Compound  Symmetry  System  Theory  Remark  Result
Al2Au  No. 225  silver substituting for aluminum (Ag_{Al}), rich limits from the elemental reference phases or the onset of spontaneous vacancy formation, neglecting secondary compound phases  PBEsol on r2SCAN geometries  not checked against measurements  solution energy (Au-rich, Ag from bulk Ag) 0.29 eV; solution energy (Al-rich, Ag from bulk Ag) 0.97 eV
Si(100)(2×1) with two I atoms per dimer (one on each Si)  -  etch step (*Si)2(*SiI)SiI + H2O(g) → (*Si)2(*SiI)Si(OH) + HI(g) (H2O replacing I), computational cell spanning 1.18 nm² in the surface plane  transition-state theory on HSE06-D3(BJ)//r2SCAN+rVV10 with a ωB97M-V cluster correction  r2SCAN+rVV10 missed its lab check on barriers; a higher saddle may lie on the way; includes the strain of a crowded layer  log10 of the rate of crossing the barrier in s⁻¹ (from the gas at 1 Torr, per free site, 25 °C) -14.1; log10 of the rate of crossing the barrier in s⁻¹ (from the gas at 1 Torr, per free site, 250 °C) -7.5; log10 of the rate of crossing the barrier in s⁻¹ (from the gas at 1 Torr, per free site, 600 °C) -3.9; log10 of the rate constant of crossing the barrier in s⁻¹ (from the adsorbed state, 25 °C) -8.2
the reaction Ru(dmpd)* → Ru* + dmpd* on Ru(10-15) precovered with 13.3 O per nm²  -  1.35 nm² cell, dmpd: 2,4-dimethylpentadienyl  RPBE//rev-vdW-DF2  the layer rearranges into a higher form than its reference, and a lower one may exist; the surface itself rearranges; the search may have missed a lower arrangement of the layer; only an estimate, as no saddle converged  reverse activation barrier from the separately adsorbed products 1.25 eV
formation of HCl and SiF(SiH3)2(OSiH3) from SiF(SiH3)3 and HOCl in aqueous solution  -  1 M in pure H2O, no dissociation, no explicit solvent waters  r2SCAN-D4/SMD//B3LYP-D4  checked against only a few measurements  Gibbs energy of reaction at 25 °C -423.1 kJ/mol
MgZnO2 (Pmc21) with 6.25% of the O sites occupied by F (2.6×10²¹ cm⁻³)  -  ordered alloy, periodic array of neutral dopants, site beside 2 Mg and 2 Zn, at the undoped r2SCAN lattice, site symmetry m, no spin-orbit coupling  DFT-r2SCAN  the same calculation in HSE06 missed its lab check; another form is close in energy, and other methods may prefer it  theoretical change in the band gap on doping (between the host-like band edges) -0.116 eV
amorphous In-Ga-Zn-O (In:Ga:Zn = 2:3:1)  -  O atom (bonded to 2 In and 1 Ga; 3.73 Å from the defect) at an O vacancy (charge 0; the missing O was bonded to 3 In; nearest metals In at 1.8 Å, In at 2.0 Å, In at 2.5 Å, Zn at 3.4 Å and Ga at 3.5 Å)  HSE06 on r2SCAN geometries  such values missed their lab check; a learned potential made the glass; the sign means little, as η is near 1  quadrupole coupling C_Q of ¹⁷O 4.24 MHz
subsurface interstitial N under the Si-terminated hexagonal MoSi2(10-11) surface  -  the most weakly bound atom of an adsorbed layer of 5.6 N atoms/nm² (4 per cell), with the others left on the surface, most stable site up to 2.15 Å deep  rev-vdW-DF2  the layer reconstructs the surface, and other reconstructions may be lower; metastable, as a structure with another adatom moved lies lower  largest displacement of a host atom (in the cell, from all its N atoms together) 0.97 Å; strain energy of the host lattice (in the cell, from all its N atoms together) 3.73 eV
isolated W adatom on a pseudomorphic Pt monolayer on Ir(111)  -  -  r2SCAN+rVV10  this method missed its lab check on metal adatoms; the added element's arrangement is assumed  adsorption energy from the free atom (negative if bound) -4.702 eV